compound; symmetry; system; theory; remark; volume [Å³/atom]
CdIn2GeN4; I-42m; -; PBEsol+D3; -; 14.3
tetragonal VLaNaO4; P4/nmm, no. 129; uniaxial strain ε = -1.5% along [001]; DFT-HSE06; not the ground state; 12.7
In7P5As2; R3m; -; DFT-r2SCAN; -; 26.5
monoclinic PtSnS3Se; Cm, no. 8; -; HSE06+D3(BJ); -; 20.8
hexagonal Ag2Rb2SeTe; P-6m2, no. 187; -; DFT-PBEsol; -; 31.1
monoclinic Cd2Br3Cl3; C2, no. 5; P = 1.5 GPa; DFT-PBEsol; -; 27.2
orthorhombic CuRh2Mg3; Cmmm, no. 65; -; PET-OMat-S (machine-learned potential); -; 15.2
tetragonal Zn2PdBaSi; I4mm, no. 107; -; DFT-r2SCAN; -; 20.6